{"formula": "ZrSnSe₄", "sg": "#44", "xc": "r2SCAN+rVV10", "E_f [eV per atom]": -0.95}